Simulation summary

crystal; space group; theory; result
cubic TcNiAl2; Fm-3m; the learned potential PET-OMATPES, at its own relaxed structure and not DFT's; "volume V after geometry optimisation with a machine-learned force field 12.78 Å³ per atom; formation energy from a machine learning potential at its own optimized geometries -0.538 eV per atom; ΔE_MLIP vs. competing phases (all phases MLIP-relaxed) 49 meV per atom"
ZnTe; P6422; r2SCAN; net magnetic moment μ 0.00 μB/atom